Calculated properties

According to rev-vdW-DF2//r2SCAN+rVV10, the reaction Hf(tfac)4* → Hf vacancy + Hf(tfac)4(g) (tfac = trifluoroacetylacetonate) at a top Hf atom (originally bonded to 6 F; already out on the surface, 6.3 Å from its lattice site) on fluorinated monoclinic HfO2(-111) surface at a F coverage of 18.3 nm⁻² (reconstructed surface, 1.31 nm² cell) (remark: not checked against measurements; crowded by its periodic images; includes a rearrangement of the surface; the surface has many rebuilt forms, and lower ones may exist; the surface is metastable, as it has a lower form) has an energy change on desorption of the etch product of 2.57 eV.
According to RPBE//r2SCAN+rVV10, the reaction ZrH* + 3 F* → Zr vacancy + ZrHF3(g) at a top Zr atom (originally bonded to 6 F) on (-111)-oriented β-ZrF4 surface (surface area of 1.80 nm² per cell) (remark: not checked against measurements) has an energy change on desorption of the etch product of 0.65 eV.
According to r2SCAN+rVV10, the reaction Zn(CH3)2* → Zn vacancy + Zn(CH3)2(g) at a top Zn atom (originally bonded to 5 F) on ZnF2(101) (1.32 nm² cell) (remark: not checked against measurements; a state may be metastable) has an energy change on desorption of the etch product of 1.22 eV.
According to rev-vdW-DF2//r2SCAN+rVV10, the reaction Hf(Me2amd)3* + F* → Hf vacancy + HfF(Me2amd)3(g) (Me2amd = N,N'-dimethylacetamidinate) at a top Hf atom (originally bonded to 6 F) on amorphous HfF4 (a-HfF4) (surface area of 1.39 nm² per cell) (remark: not checked against measurements; a state may be metastable; one site of one small amorphous model) has an energy change on desorption of the etch product of 2.41 eV.
According to ωB97M-V//r2SCAN+rVV10, the reaction Pb(CH3)2* → Pb vacancy + Pb(CH3)2(g) at a top Pb atom (originally bonded to 7 F) on (111)-oriented β-PbF2 surface (surface area of 1.35 nm² per cell) (remark: not checked against measurements; may include a rearrangement of the surface; the vacancy's form may be peculiar to r2SCAN+rVV10) has an energy change on desorption of the etch product of 0.92 eV.
At the rev-vdW-DF2//r2SCAN+rVV10 level, the reaction AlCl3(PMe3)2* + 3 H* (on O) → Al vacancy holding 3 H + AlCl3(PMe3)2(g) at a top Al atom (originally bonded to 3 O) on bare amorphous Al2O3 (1.11 nm² cell) (remark: not checked against measurements; a state may be metastable; crowded by its periodic images; one patch of a glass that a learned potential made) shows an energy change on desorption of the etch product of 1.85 eV.
According to HSE06-D3(BJ)//r2SCAN+rVV10, the reaction Al(PEt3)* + 3 F* → Al vacancy + AlF3(PEt3)(g) at a top Al atom (originally bonded to 6 F) on sixfold-coordinated site on the α-AlF3 (01-12) surface (surface area of 1.92 nm² per cell) (remark: not checked against measurements; a state may be metastable) has an energy change on desorption of the etch product of 5.47 eV.
At the HSE06-D3(BJ)//r2SCAN+rVV10 level, the reaction CuCl2(PMe3)* + 2 H* (on O) → Cu vacancy holding 2 H + CuCl2(PMe3)(g) at a top Cu atom (originally bonded to 3 O) on (111)-oriented CuO with a clean surface (surface area of 1.39 nm² per cell) (remark: not checked against measurements; a state may be metastable; another spin state is close in energy; r2SCAN+rVV10 distorts this crystal's cell) shows an energy change on desorption of the etch product of 2.68 eV.
At the rev-vdW-DF2//r2SCAN+rVV10 level, the reaction HfH2* + 2 F* → HfH2F2(g) at the added Hf atom (originally bonded to 6 F) on HfF4(100) with an extra HfF4 formula unit (surface area of 1.52 nm² per cell) (remark: not checked against measurements) shows an energy change on desorption of the etch product of 1.69 eV.
According to r2SCAN+rVV10, the reaction HfH2* + 2 F* → Hf vacancy + HfH2F2(g) at a top Hf atom (originally bonded to 6 F) on amorphous HfOF2 (a-HfOF2) (surface area of 1.39 nm² per cell) (remark: not checked against measurements; one site of one small amorphous model) has an energy change on desorption of the etch product of 3.08 eV.
At the HSE06-D3(BJ)//r2SCAN+rVV10 level, the reaction Sr(OiPr)* + F* → Sr vacancy + SrF(OiPr)(g) at a top Sr atom (originally bonded to 7 F) on SrF2(111) (1.29 nm² cell) (remark: not checked against measurements) shows an energy change on desorption of the etch product of 6.74 eV.
According to HSE06-D3(BJ)//r2SCAN+rVV10, the reaction GaH2* + F* → Ga vacancy + GaH2F(g) at a top Ga atom (originally bonded to 5 F) on GaF3(01-12) at its fivefold site (2.01 nm² cell) (remark: not checked against measurements; a state may be metastable) has an energy change on desorption of the etch product of 2.68 eV.
According to ωB97M-V//r2SCAN+rVV10, the reaction GaCl3(en)* + 3 H* (on O) → Ga vacancy holding 3 H + GaCl3(en)(g) (en = ethylenediamine) at a top Ga atom (originally bonded to 3 O) on bare beta-Ga2O3(010) (surface area of 1.37 nm² per cell) (remark: not checked against measurements; a state may be metastable; the surface is metastable, as it has a lower form) has an energy change on desorption of the etch product of 4.09 eV.
According to ωB97M-V//r2SCAN+rVV10, the reaction TiI* + 3 F* → Ti vacancy + TiF3I(g) at a top Ti atom (originally bonded to 4 O and 2 F) on fluorinated anatase TiO2(101) surface bearing 10.3 F per nm² (surface area of 1.16 nm² per cell) (remark: not checked against measurements) has an energy change on desorption of the etch product of 3.66 eV.
At the r2SCAN+rVV10 level, the reaction SnH3* + F* → Sn vacancy + SnH3F(g) at a top Sn atom (originally bonded to 6 F) on (001) surface of SnF4 (surface area of 1.65 nm² per cell) (remark: not checked against measurements; a state may be metastable) shows an energy change on desorption of the etch product of 3.64 eV.
According to rev-vdW-DF2//r2SCAN+rVV10, the reaction Ba(TMEDA)* + 2 F* → Ba vacancy + BaF2(TMEDA)(g) (TMEDA = tetramethylethylenediamine) at a top Ba atom (originally bonded to 7 F) on BaF2(111) (1.48 nm² cell) (remark: not checked against measurements) has an energy change on desorption of the etch product of 5.16 eV.
At the ωB97M-V//r2SCAN+rVV10 level, the reaction Y(HCOO)3* → Y vacancy + Y(HCOO)3(g) at a top Y atom (originally bonded to 8 F) on (010) surface of YF3 (surface area of 1.66 nm² per cell) (remark: not checked against measurements; a state may be metastable) shows an energy change on desorption of the etch product of 6.58 eV.
According to r2SCAN+rVV10, the reaction CdBr2* → Cd vacancy + CdBr2(g) at a top Cd atom (originally bonded to 7 F) on (111) surface of CdF2 (surface area of 1.50 nm² per cell) (remark: not checked against measurements) has an energy change on desorption of the etch product of 4.60 eV.
According to HSE06-D3(BJ)//r2SCAN+rVV10, the reaction Sn(NH2)4* → Sn vacancy + Sn(NH2)4(g) at a top Sn atom (originally bonded to 5 O and 1 F) on fluorinated rutile SnO2(110), with 9.3 F per nm² (1.29 nm² cell) (remark: not checked against measurements; a state is an ion pair, not a neutral adsorbed molecule; a state may be metastable; sensitive to the slab's thickness) has an energy change on desorption of the etch product of 4.12 eV.
According to ωB97M-V//r2SCAN+rVV10, the reaction MnBr* + Cl* → Mn vacancy + MnClBr(g) at a top Mn atom (originally bonded to 5 Cl) on (10-14) surface of MnCl2 (surface area of 1.58 nm² per cell) (remark: not checked against measurements) has an energy change on desorption of the etch product of 3.09 eV.
According to RPBE//r2SCAN+rVV10, the reaction Co(N2H4)2* + 2 Cl* → CoCl2(N2H4)2(g) at the added Co atom (originally bonded to 4 Cl) on CoCl2(10-14) with one added CoCl2 unit (1.49 nm² cell) (remark: not checked against measurements; another spin state is close in energy; its electronic state is in doubt) has an energy change on desorption of the etch product of 0.35 eV.
At the RPBE//r2SCAN+rVV10 level, the reaction MgCl2(THF)2* + 2 H* (on O) → Mg vacancy holding 2 H + MgCl2(THF)2(g) at a top Mg atom (originally bonded to 5 O) on (100)-oriented MgO with a clean surface (surface area of 1.41 nm² per cell) (remark: not checked against measurements; a state may be metastable) shows an energy change on desorption of the etch product of -0.06 eV.